Calculated properties

[HISS] NaFeGe2O6 (C2/c), (110) surface, 13.1 Å film (remark: not the ground state): largest atomic spin magnetic moment = 4.207 μ_B
[r2SCAN meta-GGA] SrIrNiZn (R3m): atomic volume = 20.2 Å³/atom